Calculations on a surface Ti atom (bonded to 5 N, and to Si of the adsorbate; 0.1 Å below the adsorbate-free surface's top heavy atom; one of 2 alike) beside the adsorbed product of the step SiCl3* → SiCl2* + Cl* (earlier: Si2Cl6 dissociates at its bond to SiCl3; SiCl3 = trichlorosilyl) on bare (100) face of TiN (coverage 0.86 per nm²) with RPBE ΔSCF on r2SCAN+rVV10 geometries (remark: its lab check passed, but had no case like this; the program warned about the relaxation's electronic state; the product may have lower forms) yield a ΔBE(Ti 2p3/2) vs. the substrate peak of -0.10 eV.